Calculated properties

crystal, symmetry, functional, volume [Å³ per atom]
Zn2WO4, C2/c, HSE06 hybrid DFT, 14